Simulation summary

1. wurtzite CoO(0001) with 5.7 bridging OH per nm² (a model of cobalt's native oxide) versus methylated amorphous SiO2 (a model of SiOCH), with 2.8 Si-CH3 and 1.4 OH per nm², initial uptake of bis(ethylcyclopentadienyl)ruthenium after the inhibitor acetylacetone (enol) (100 Pa; a layer with a one-molecule gap in each cell wherever it stays), precursor supplied at 10 Pa: transition-state theory on r2SCAN+rVV10 (no better than guessing on published processes) (remark: this method missed its lab check on sticking probabilities; first steps on ideal surfaces, not a film's selectivity; one patch of a glass that a learned potential made; the limits are for a further step that takes 1 s or no time; the slab may have a lower form; this approach missed its lab check on selectivity; uptake on SiOCH may be too high; uptake on oxidised Co is rough) lower bound on log₁₀(r_Co,ox/r_SiOCH) for oxidized Co at 150 °C 4.4, upper bound on log10(rox-Co/r_SiOCH) at 150 °C 8.3